Computed values

Within r²SCAN+rVV10, a surface O atom (bonded to Zn, and to Ga of the adsorbate; accepting an H bond from O; 0.6 Å above the adsorbate-free surface's top heavy atom) beside the adsorbed product of the step O-Ga(NMe2)2* + H2O → O-Ga(NMe2)(OH)* + HNMe2 (earlier: Ga(NMe2)3 monomer binds at O-H and loses NMe2 as HNMe2) on hydroxylated wurtzite ZnO(0001), with 5.6 bridging OH per nm² (coverage 0.92 per nm²) (remark: the slab has an unscreened polarization field; the product may have lower forms) is found to have an O-Zn bond distance of 1.90 angstrom, a surface–adsorbate O–Ga bond length of 1.78 angstrom and a H···A distance as acceptor A in O–H···A of 1.90 angstrom.